With r2SCAN+D3(BJ), we obtain for ScAl$_{3}$S$_{4}$F$_{4}$ [P3m1] a shear modulus (Hill average) of 13.41 GPa, a Young's modulus (Hill average) of 35.00 GPa, an elastic constant C11 of 78.11 GPa, an elastic constant C12 of 34.45 GPa and an elastic constant C13 of 22.94 GPa.
With SevenNet-0 (machine-learned potential), we obtain for BaMg$_{2}$La [Fm-3m] a shear modulus (Hill average) of 7.93 GPa, a Young's modulus (Hill average) of 21.35 GPa, an elastic constant C11 of 27.17 GPa, an elastic constant C12 of 21.16 GPa, an elastic constant C44 of 14.83 GPa and a Poisson's ratio (Hill average) of 0.346.